[transition-state theory on rev-vdW-DF2//r2SCAN+rVV10] clean TiN(100) surface, reaction Ru(EtCp)2 → C14H17Ru* + H* (by C-H scission, on the surface's metal atoms; Ru(EtCp)2 = bis(ethylcyclopentadienyl)ruthenium) at a full inhibitor layer of p-toluidine (bound by toluidine → C7H8N* + ½ H2; 5.6 per nm²), supercell area 1.78 nm², p_gas = 10 Pa (remark: not checked against measurements; a surface atom is drawn up, over an unknown barrier; from a constrained structure, not a true saddle; its electronic state is in doubt; with estimated vibrations): activation energy for reaction out of the adsorbed state from the Arrhenius equation at 250 °C = 7.10 eV, common logarithm of the forward reaction rate coefficient (per second, from the adsorbed state) at 250 °C = -55.0, log10 of the reactive sticking coefficient at 250 °C = -69.4